## 4H-silicon carbide, pair made of a native C interstitial and a vanadium-on-Si substitution, 4H polytype, charge 0, spin 1/2, on the quasi-cubic site of Si, about Cs symmetry, nucleus: V with 5 C at 1.87 to 2.04 Å, part of the defect and with the most spin
DD-PBE0 on HSE06 geometries results
remark: transition-metal guests' couplings missed their lab check; the orbital term is left out, and may be large
A_iso(⁵¹V): -56.0 MHz
⁵¹V anisotropic hyperfine coupling constant b (A_∥ = A_iso + 2b): -53.7 MHz